Al2Ti (Cmmm), O_i-V_Al associate, Al vacancy at Wyckoff 2b, a < b / r2SCAN + defect scattering theory (remark: not checked against measurements) / direction-averaged residual resistivity per atomic percent in the dilute limit 31.7 μΩ cm per at.% / Δρ0,a/c in the dilute limit 21.1 μΩ cm per at.% / specific residual resistivity along the b axis (dilute limit) 29.4 μΩ cm per at.% / c-axis residual resistivity per atomic percent in the dilute limit 44.6 μΩ cm per at.%
V_O + S near the interface of a-HfO2 on a-InGaZn4O7, in the amorphous HfO2, 0.2 Å away from interface 1 / DFT (r2SCAN) (remark: one site in one model; a metastable level in HSE06; the defect moves or rebonds away from this site; includes a wider rearrangement of the stack; an unsure charge correction; its depth differs with its charge; the same calculation in HSE06 missed its lab check) / +5/+4 CTL referenced to the VBM of amorphous InGaZn4O7 0.83 eV
wurtzite AlN (P63mc), O_N-Ti_Al associate, charge -1, spin 3/2, about C1 symmetry, nucleus: Ti with 3 N at 2.06 to 2.21 Å and 1 O at 2.16 Å, part of the defect and with the most spin / r2SCAN on HSE06 geometries (remark: transition-metal guests' couplings missed their lab check; the orbital term is left out, and may be large; in a test radical the isotropic part was over 25% off the all-electron value) / ⁴⁷Ti anisotropic hyperfine coupling b (A∥ = a + 2b) -1.97 MHz
a shorted capacitor of polar (Pca21) ZrO2 (111) between Ru(0001) electrodes, 6 cation planes thick, hcp Ru strained to fit the film, abrupt single-domain model, polarization counted from cubic fluorite, polarized from bottom to top, with one O vacancy just above cation plane 1 from the bottom (by its place in the cubic fluorite), on a site that is threefold in the bulk, one per 46 Å², neutral cell / PBEsol on r2SCAN+rVV10 geometries (remark: not checked against measurements; the vacancy moved to another sort of site, and these values are for that one) / E_f(vacancy) (vs. O2 at 0 K, uncorrected) 3.44 eV
cubic perovskite O3SrTi, Er_Sr center / DD-RSH-CAM + a hydrogenic model with r2SCAN's band mass (remark: this method missed its lab check; 4f levels left out) / (+1/0) CTL above the VBM 4.27 eV / (+1/0) CTL below the CBM 0.00 eV
monoclinic HfO2, Ca_Hf-Nb_Hf associate, lowest-energy configuration for each charge state / hybrid DFT (HSE06) (remark: the supercell may bias an open shell's anisotropy; not checked against measurements) / ε(-1/-2) − E_VBM at ΔV/V = -1.5% (hydrostatic) 4.344 eV / ε(-1/-2) − E_VBM at ΔV/V = +1.5% (hydrostatic) 4.230 eV / (-1/-2) charge transition level above the VBM at -2% biaxial strain in the (001) plane 4.453 eV / (-1/-2) charge transition level above the VBM at +2% biaxial strain in the (001) plane 4.162 eV / ε(-1/-2) − E_VBM under [100] uniaxial stress at -1% strain 4.329 eV / ε(-1/-2) − E_VBM under [100] uniaxial stress at +1% strain 4.227 eV
amorphous GaZnO_x (Ga/Zn = 5/1), O atom (bonded to 3 Ga; 3.38 Å from the defect) at an O vacancy holding two H (charge +2; as one H on metal and a hydroxyl; the missing O was bonded to 3 Ga; nearest metals Ga at 1.9 Å, Ga at 2.0 Å, Ga at 2.1 Å, Zn at 3.0 Å and Ga at 3.1 Å) / DFT (r2SCAN) (remark: such values missed their lab check; a learned potential made the glass) / ¹⁷O C_Q 5.66 MHz / EFG asymmetry parameter η 0.66
transition state of the gas-phase ligand exchange Ir(hfac)(CO)2 + SiH3N(CH3)2 → Ir(N(CH3)2)(CO)2 + SiH3OC(CF3)(CHC(CF3)(O)), singlet path; hfac: hexafluoroacetylacetonate / ωB97X-D3(BJ) / breaking Ir–O bond length 2.16 Å / MBO(Ir–O) for the breaking bond 0.15 / breaking Si–N bond length 1.92 Å / MBO(Si–N) for the breaking bond 0.74 / distance between the Ir and N atoms of the bond being made 2.12 Å / MBO(Ir···N) for the bond being formed 0.47
amorphous GaZnO_x (Ga/Zn = 1/2), O atom (neighbours Zn at 1.91 Å (which has 4 O), Zn at 1.92 Å (4 O), Zn at 1.99 Å (4 O), Zn at 2.05 Å (4 O); 3.51 Å from the defect) at an O vacancy holding one H (charge +1; as H on metal; the missing O was bonded to 1 Ga and 3 Zn; nearest metals Ga at 1.8 Å, Zn at 2.0 Å, Zn at 2.3 Å, Zn at 3.1 Å and Ga at 3.4 Å) / DFT (r2SCAN) (remark: not checked against measurements; a learned potential made the glass; includes a lasting rearrangement of the glass; without the cell's charged background, about 0.2 eV higher per unit of positive charge; with the core hole its sign may differ) / initial-state ΔBE(O 1s) vs. the O mean in the defect-free film 0.00 eV / initial-state contribution to the O 1s binding energy shift, referenced to the same atom with no defect present 0.87 eV
(10-10)-oriented LaCl3 surface, reaction La* + Cl* + HBr(g) → LaBr* + HCl(g) at a top La atom (originally bonded to 8 Cl), simulation cell with a 1.96 nm² cross-section parallel to the surface / RPBE//r2SCAN+rVV10 (remark: not checked against measurements) / reaction energy of ligand uptake -0.05 eV
amorphous InGaO_x (In/Ga = 1/2), O atom (neighbours Ga at 1.85 Å (which has 4 O), Ga at 1.89 Å (5 O), In at 2.28 Å (6 O)), defect-free quenched configuration #1, spectral broadening 1 eV, measured ZnO peak used as the energy calibration standard / LAK with a full core hole on r2SCAN geometries (remark: not checked against measurements; a learned potential made the glass) / O K-edge XANES peak height (absolute cross section, peak 1 of 2) 1.08 Mb / peak absorption cross section at the oxygen K edge (2nd peak out of 2) 0.84 Mb
amorphous In-Ga-Zn oxide (In:Ga:Zn = 2:1:3), O atom (bonded to 4 Zn; 2.84 Å from the defect) at an O vacancy holding one H (charge -1; as H on metal; the missing O was bonded to 1 In and 2 Zn; nearest metals Zn at 1.2 Å, In at 1.8 Å, Zn at 2.0 Å, Zn at 3.2 Å and Zn at 3.3 Å) / DFT (r2SCAN) (remark: not checked against measurements; a learned potential made the glass; it may ionize in a larger cell; metals trap two of the electrons, and in HSE06 such forms are almost never as stable as charge +1; without the cell's charged background, about 0.2 eV higher per unit of positive charge; with the core hole its sign may differ) / initial-state ΔBE(O 1s) vs. the O mean in the defect-free film 0.16 eV / initial-state contribution to the O 1s binding energy shift, referenced to the same atom with no defect present 0.29 eV